{"formula": "N diffusion along the Σ5 (001) twist grain boundary in fcc Ir", "xc": "RPBE", "remark": "the same calculation in r2SCAN missed its lab check", "segregation energy from its most stable site in bulk Ir (negative if bound) [eV]": -1.48}
{"formula": "Br/Mo(211) with 1.0 Br atoms nm⁻² adsorbed on the originally clean surface", "case": "0.97 nm² cell", "xc": "rev-vdW-DF2//r2SCAN+rVV10", "remark": "r2SCAN+rVV10 missed its lab check on level shifts; r2SCAN+rVV10's magnetism here may be an artefact", "work function [eV]": 4.49, "change in work function from the unmodified surface [eV]": 0.14}
{"formula": "AlN(10-10), with one OH on each top Al and one H on each top N", "case": "gain peak (mostly the O-H stretch of OH bonded to Al) in the infrared difference spectrum (after less before, reacting groups only, field normal to the surface, 20 cm-1 line width) of the step O-H* + HfCl4 → O-HfCl3* + HCl, 0.9 nm² cell", "xc": "r2SCAN+rVV10", "remark": "the product may have lower forms", "harmonic wavenumber [cm-1]": 3821}
{"formula": "initially bare rutile GeO2(110), after adsorbing 2.8 HBr per nm²", "case": "removal of one surface atom as H2O(g), 1.07 nm² cell", "xc": "HSE06//r2SCAN+rVV10", "remark": "not checked against measurements; an upper bound; sensitive to the slab's thickness", "removal energy (at the easiest site found, with any ligands taken from the surface) [eV]": 3.02}
{"formula": "homogeneous gas reaction AlF₃ + GeH₃ → AlF₂ + GeH₃F (abstraction route)", "xc": "ωB97X-D3(BJ)", "activation entropy at 298 K and 1 bar (from separated reactants, doublet path) [J/(mol K)]": -139.2, "zero-point contribution to the activation enthalpy (from separated reactants, doublet path) [kJ/mol]": 8.3}
{"formula": "(0001) surface of β-Si₃N₄ bearing 6.0 NH₂ and 6.0 NH per square nanometer", "case": "band of the less bonded N-H stretch of hydrogen-bonded NH2 bonded to Hf and Si (one mode per cell) at the reacting site after the step N-H* + HfCl4 → N-HfCl3* + HCl, 1.5 nm² cell", "xc": "GGA-PBEsol", "remark": "such values missed their lab check in r2SCAN+rVV10; the product may have lower forms", "harmonic wavenumber [cm-1]": 3369}
{"formula": "3C-silicon carbide", "case": "Mn_{Si} center, 3C polytype, charge +1, spin 1, about Td symmetry, nucleus: Mn with 4 C at 1.92 Å, part of the defect and with the most spin", "xc": "PBEsol on HSE06 geometries", "remark": "may be spin-contaminated", "net spin on the atom (in its Voronoi cell) [electrons]": 2.040}
{"formula": "bare Pd(111) surface", "case": "Cl atom (bonded to Hf, and to Pd of the surface; one of 3 alike) of intact adsorbed HfCl4, coverage 0.95 per nm²", "xc": "r2SCAN ΔSCF on r2SCAN+rVV10 geometries", "remark": "not checked against measurements", "core-level Cl 2p3/2 binding-energy shift (relative to Cl bonded to Hf in gaseous HfCl4, after adding the adsorbate-free surface's work function) [eV]": -2.60, "initial-state part of the Cl 2p3/2 shift (relative to Cl bonded to Hf in gaseous HfCl4, after adding the adsorbate-free surface's work function) [eV]": 0.26, "final-state (screening) part of the Cl 2p3/2 shift (relative to Cl bonded to Hf in gaseous HfCl4, after adding the adsorbate-free surface's work function) [eV]": -2.86}
{"formula": "seventh transition state in the aqueous cleavage of the Si-N bond of SiF2-NH in the ring SiF2NH(SiH2NH)2 (a cluster model of silicon nitride) by water (helped by H3PO4)", "case": "3 further explicit waters, etchant at 1 mol/L, associative path; at this point: Si-N breaks", "xc": "ωB97M-V/SMD//B3LYP-D4", "Si-N Wiberg bond order (bond to the leaving group)": 0.23, "intrinsic atomic orbital charge on the central Si [e]": 1.95, "intrinsic atomic orbital charge on the leaving N [e]": -0.98}
{"formula": "PH₃ on an initially clean (110) surface of InAs", "case": "coverage 0.64 per nm², intact", "xc": "r2SCAN+rVV10", "remark": "this method missed its lab check", "adsorption energy (negative if bound) [eV]": -0.70}
{"formula": "aqueous-phase reaction between HF and Si(OH)₂(CH₂OH)(OSiH₃) forming SiF(OH)₂(CH₂OH) and SiH₃(OH)", "case": "undissociated molecules at 1 mol/L in pure water, no explicit solvent", "xc": "DLPNO-CCSD(T)/CBS//B3LYP-D4 plus ωB97M-V/SMD solvation", "remark": "checked against only a few measurements; the continuum hydrates HF too weakly", "Gibbs energy of reaction at 25 °C [kJ/mol]": -29.3}
{"formula": "clean monoclinic HfO₂(001) surface", "case": "F atom (bonded to Hf of the surface) of reacted MoF6 (split into F4Mo (on Hf and O) and 2 × F (on Hf)), coverage 0.95 per nm²", "xc": "r2SCAN on r2SCAN+rVV10 geometries", "remark": "the surface is metastable, as it has a lower form; other products may be lower", "Bader charge of F (ground state) [e]": -0.71, "Bader charge of F (with the core hole, counting its charge) [e]": 0.03, "adsorbate's gain of Bader electrons with the core hole (which overstates the charge transfer)": 0.19}